Simulation summary

formula; space group; system; theory; remark; surface energy σ [J m⁻²]
Au₂La₃Si₄; C2/m; (010) slab, 8.5 Å thick; HSE06; doubtful: it includes the strain energy of another functional's geometry; 1.2